At the BEEF-vdW level, TiW3CN3 (space group P-6m2) shows a volume of 10.2 Å3/atom. At the WC level, Zn2SeTe (space group P3m1) shows a computed minimum direct band gap of 0.403 eV. When ZnSe0.5Te0.5 (alloy, F-43m) is measured, the band gap is 2.12 eV.